| compound | symmetry | case | functional | remark | result |
|---|---|---|---|---|---|
| Ir₂Pt | Immm | on the lattice of Ir2Ni | HISS+SOC | - | density of states within about 0.2 eV of the Fermi level 0.645 states/eV per atom; mean Fermi velocity 6.378 10⁵ m/s |
| Rh₁₀NiPt | I4/mmm | - | vdW-DF2 | - | volume 15.2 Å³/atom |
| La₂GeMoO₈ | I-4 | +2.4% biaxial strain in the (001) plane | revM06 | - | theoretical smallest direct gap 6.124 eV |
| Hf₂SnS₂Se₄ | P3m1 | -1.5% biaxial strain in the (0001) plane | r2SCAN+D3(BJ) | - | energy relative to the unstrained cell 5.479 meV/atom; mean in-plane stress, positive in tension -2.445 GPa |
| ordered Mg₀.₅Hg₀.₅Se₀.₇₅Te₀.₂₅ | R3m | - | HSE06 hybrid DFT | - | theoretical smallest direct gap 0.825 eV |
| ordered AlP₀.₄As₀.₆ | R3m | - | r2SCAN meta-GGA | - | volume 21.9 Å³/atom |
| Li₂ScBO₄ | I-4 | - | optPBE-vdW | - | theoretical band gap 4.74 eV |
| ordered In₀.₆Al₀.₄As₀.₂Sb₀.₈ | R3m | -1% biaxial strain in the (10-10) plane | r2SCAN meta-GGA | - | volume 31.1 Å³/atom |
| Cd5ZnSTe5 | P3m1 | - | optB86b-vdW | doubtful: it includes the strain energy of another functional's geometry | formation energy -0.40 eV/atom |
| ordered Zn₀.₂₅Cd₀.₅Hg₀.₂₅S₀.₇₅Se₀.₂₅ | Pm | - | r2SCAN meta-GGA | - | electron effective mass 0.11 m_e |
| Rb₂SiP₂ | Ibam | - | r2SCAN+D3(BJ) | - | electron effective mass 0.63 m_e |
| BiSeO | I4/mmm | - | SCAN+rVV10 | doubtful | hole mass (harmonic mean over directions) 0.609 m_e |
| Mg₂PbO₄ | Fd-3m | - | HSE06 hybrid DFT | - | theoretical smallest direct gap 2.256 eV; hole mass (harmonic mean over directions) 0.664 m_e; shear modulus (Hill average) 59.68 GPa; Young's modulus (Hill average) 157.3 GPa; elastic constant C11 183.8 GPa; elastic constant C12 123.9 GPa |
| Ir₂Si | Fm-3m | - | DFT-LDA | - | bulk modulus 289 GPa |
| YAsS₂ | Cm | - | r2SCAN meta-GGA | - | bulk modulus 27 GPa |
| ZnSc₂SeS₃ | Cm | - | HISS | - | theoretical band gap 3.59 eV |
| cubic CaZrF₆ | - | - | TM | - | theoretical band gap 6.98 eV |
| GaAl₅P₅As | Cm | - | HSE06 hybrid DFT | - | theoretical band gap 2.17 eV |
| ZrTi2VN4 | R3m | - | PET-OMAD-S (machine-learned potential) | - | bulk modulus 269 GPa |
| ordered GeS₀.₂₅Se₀.₇₅ | R-3m | - | PET-OMat-S (machine-learned potential) | - | shear modulus (Hill average) 33.50 GPa; Young's modulus (Hill average) 82.84 GPa; elastic constant C11 96.40 GPa; elastic constant C12 25.16 GPa; elastic constant C13 37.81 GPa; elastic constant C33 77.48 GPa |
| WC-type ZrS | P-6m2 | +2% biaxial strain in the (10-10) plane, other dimensions held | PET-OMAD-S (machine-learned potential) | - | energy relative to the unstrained cell 14.47 meV/atom; mean in-plane stress, positive in tension 6.455 GPa |
| ordered In₀.₇₅Al₀.₂₅P₀.₇₅Sb₀.₂₅ | R3m | - | DFT (PBEsol) | - | elastic constant C13 37.38 GPa; elastic constant C33 118.1 GPa; elastic constant C44 26.97 GPa; Poisson's ratio (Hill average) 0.292; Vickers hardness (empirical estimate) 4.581 GPa; longitudinal speed of sound in a polycrystal 4.710 km/s |
| HfZrPtSe₆ | P3m1 | - | r2SCAN+rVV10+SOC | - | theoretical band gap 0.23 eV |
| SrMg₂S₃ | P-3m1 | - | PBEsol+D3(BJ) | - | formation energy -1.83 eV/atom |
| Ca2RuGa3 | R-3m | - | DFT (PBEsol) | - | resistivity at 300 K 47.9 μΩ cm |
| Ir₂ZnGe | P4/mmm | - | rev-vdW-DF2 | - | formation energy -0.15 eV/atom |
| Sr₃VPO₈ | R3m | at 2.5 GPa | vdW-DF-cx | - | volume 13.0 Å³/atom |
| Cs₂MoOBr₅ | I4mm | -1.5% biaxial strain in the (001) plane | HSE06 hybrid DFT | - | largest spin moment on one atom 0.480 μB; energy relative to the unstrained cell 0.689 meV/atom; mean in-plane stress, positive in tension -0.208 GPa |
| Ba2CaB2Se4O2 | P-1 | - | DFT (PBEsol) | - | formation energy -1.78 eV/atom |
| Sr₂ThLi₂Se₅ | C2/m | - | HSE06 hybrid DFT | - | formation energy -1.91 eV/atom |
| AcCuF₆ | C2/m | at 5 GPa | r2SCAN+rVV10 | - | largest spin moment on one atom 1.239 μB |
| La3Bi6SbAs2 | C2/m | +0.5% biaxial strain in the (010) plane | r2SCAN+SOC | - | density of states within about 0.4 eV of the Fermi level 0.593 states/eV per atom |